## FeRh, (110)-oriented slab, thickness of about 10 Å, with substitution of the outermost Fe by Al
LDA results
DOS near EF (about ±0.2 eV): 0.834 states/eV per atom
electron spin polarization in an energy window around EF: -46.35 %
largest single-site spin moment (m_max): 3.177 Bohr magnetons

## LaPtIn in P-62m, (10-10) surface, 19.8 Å film
r2SCAN results
DOS near EF (about ±0.2 eV): 0.738 states/eV per atom